First-principles data

Calculations on Os migration by the vacancy mechanism in TiAl3 [I4/mmm] (starting from Os on Al's site and a vacancy of Al, whose lowest pair has Os moved to Ti's site) with RPBE on r2SCAN geometries (remark: the same calculation in r2SCAN missed its lab check) yield an extrinsic diffusion activation energy (fixed vacancy concentration) of 0.97 eV. With RPBE + transition-state theory with a kT/h prefactor, we obtain for a near-interface Si dangling bond with three Si back-bonds at SiO₂/Si(001) in model 3 (0.8 Å into the Si from interface 2, total charge 0, reaction: Si• + HF → Si-F + H) (remark: one path at one site in one model; the released atom ends up bonded, not free; the products have a lower arrangement; not checked against measurements) a log10 k_r (s⁻¹, ZPE-corrected, T = 125 °C) of -1.1 and a log10 k_r (s⁻¹, ZPE-corrected, T = 400 °C) of 4.9. Calculations on a stack of two oppositely oriented CaI₂ monolayers halfway between the AbC AcB and AbC BaC arrangements (sites lettered from the bottom, anions in capitals) with HSE06-D3(BJ) on r2SCAN+rVV10 geometries (remark: not checked against measurements; sensitive to the layer spacing, which this method didn't relax) yield a total energy relative to the AbC AcB stacking of 24.41 meV per unit cell. Calculations on a surface Ti atom (bonded to 5 O, and to Cl of the adsorbate; 1.5 Å below the adsorbate-free surface's top heavy atom) beside the adsorbed product of the step O-H* + TiCl4 → O-TiCl3* + HCl on hydroxylated (001) face of anatase-phase TiO₂ bearing 4.7 terminal OH groups per square nanometer (coverage 0.78 per nm²) with PBEsol ΔSCF on r2SCAN+rVV10 geometries (remark: its lab check passed, but had no case like this; the real surface's full reconstruction is left out; its calibration, in a metal, may not carry over; the product may have lower forms; less sure, as electrons probably drifted into a level that the hole pulls down; less sure for a transition metal in a compound) yield a Ti 2p3/2 core-level binding energy (CLBE, from the surface's pre-adsorption vacuum level, aligned to one measured peak) of 463.05 eV.